Within AM05, hexagonal YRh2Sn(10-10) surface [P6_3/mmc] (film 11.5 angstroms in thickness) is found to have an electron work function of 3.52 eV. A neutral Ga vacancy (next to 4 As) in rhombohedral In3Ga4P4As3 [R3m] (42 atoms/cell) was studied in DFT-LDA (remark: doubtful: the moment doesn't fit the electron count, so bands are partly filled on this k-mesh), where its net spin magnetic moment per cell equals 0.513 μB and its maximum local spin moment equals 0.101 μB. Within HSE, monoclinic ScWN3 [P2_1/m] is found to have an a-axis length of 5.318 Å, a cell length b of 3.475 Å, a unit-cell parameter c of 7.903 Å, a ρ of 6.481 g cm⁻³, a mean nearest-neighbour distance of 1.900 Å and a lattice angle β of the conventional cell of 108.2 °. Within DFT-LDA, monoclinic Ge2Te [P2_1/m] is found to have a mean density of states in a window of roughly ±0.4 eV centred on EF of 0.215 states/eV per atom.